compound  system  method  remark  quadrupole coupling C_Q of ⁶⁷Zn [MHz]
InGaZnO4 in a low-density amorphous state at 5.53 g/cm³  Zn atom (bonded to 4 O; 3.24 Å from the defect) at interstitial H (charge +1; as a hydroxyl; nearest metals Zn at 2.5 Å, In at 2.6 Å, Zn at 2.6 Å, Ga at 2.7 Å and Zn at 2.9 Å)  LAK on r2SCAN geometries  such values missed their lab check; a learned potential made the glass; the structure isn't a minimum in HSE06; includes a lasting rearrangement of the glass  20.5